(111) surface of TiN with a full oxygen overlayer where the next nitrogen layer would lie and hydrogen on every third oxygen atom, O atom (bonded to C and Hf; accepting an H bond from O; one of 4 alike) of intact adsorbed Hf(OMe)4, coverage 1.08 per nm² / RPBE ΔSCF on r2SCAN+rVV10 geometries (remark: not checked against measurements; an idealized termination; the hole is probably overscreened in this small cell) / core-level O 1s binding-energy shift (relative to O bonded to C and Hf in gaseous Hf(OMe)4, after adding the adsorbate-free surface's work function): -0.75 eV
Sn substitutional at the S site of freestanding single-layer 2H-WS₂ / DFT-HSE06 (remark: such sites, shapes and spins missed their lab check) / net spin moment (charge -1): 1 μB / distance from the Sn atom to its nearest neighbour, W (charge -1): 2.89 Å / Bader charge of the Sn atom (charge -1): 0.39 e / net spin moment (charge -2): 0.0 μB / distance from the Sn atom to its nearest neighbour, W (charge -2): 2.85 Å / Bader charge of the Sn atom (charge -2): 0.25 e
gas-phase reaction YCp3(OH2) → YCp3 + H2O / a collision-limit estimate on CCSD(T)//PBE0-D3(BJ) (remark: not checked against measurements) / log10 of an upper bound on the high-pressure rate constant in s⁻¹ (200 °C): 10.6 / log10 of an upper bound on the high-pressure rate constant in s⁻¹ (300 °C): 11.5 / log10 of an upper bound on the high-pressure rate constant in s⁻¹ (400 °C): 12.1
diamond (C), substitutional Cl (Cl_{C}), charge -1, spin 1, about C2v symmetry, nucleus: C with 4 C at 1.48 to 1.56 Å, 1.48 Å from the atom with the most spin, mean of 4 alike / r2SCAN on HSE06 geometries / net spin on the atom (in its Voronoi cell): -0.006 electrons
Mo(110), with half a layer of O in threefold hollows (2×1), surface Mo atom (bonded to O and 10 Mo, and to O of the adsorbate; 1.1 Å below the adsorbate-free surface's top heavy atom) beside intact adsorbed HCOOH, coverage 0.89 per nm² / r2SCAN ΔSCF on r2SCAN+rVV10 geometries (remark: at best metastable, as a reacted form is lower) / core-level Mo 3d5/2 binding energy (from the Fermi level, calibrated to one measured line): 228.18 eV / core-level Mo 3d5/2 binding-energy shift (relative to the substrate's own line): 0.28 eV / initial-state part of the Mo 3d5/2 shift (relative to the substrate's own line): 0.42 eV / final-state (screening) part of the Mo 3d5/2 shift (relative to the substrate's own line): -0.14 eV
reaction Ru(acac)2(CO)2(g) → Ru(s) + Hacac(g) + 3 CH2CO(g) + CO(g), Hacac: acetylacetone (enol), acac: acetylacetonate / ωB97M-V with measured sublimation enthalpies (remark: this method missed its lab check) / reaction enthalpy at 298 K: 4.17 eV
I atom elimination from HfI₄ upon gas-phase electron capture to leave the HfI₃⁻ anion / PBE0-D3(BJ)//ωB97X-D3(BJ) (remark: not checked against measurements; a ground state's spin is unsure) / thermochemical threshold energy at 0 K: 2.34 eV
NiAl(110) (clean surface), N atom (bonded to 2 C and Hf; one of 2 alike) of intact adsorbed HfCp(NMe2)3, coverage 1.08 per nm² / r2SCAN+rVV10 / bond length N-C: 1.45 Å / bond length N-Hf: 2.05 Å / height above the adsorbate-free surface's top heavy atom: 5.8 Å